Simulation summary

## trigonal WMoCSi (P3m1, no. 156)
r²SCAN results
ΔH<sub>f</sub>: 0.0 eV atom⁻¹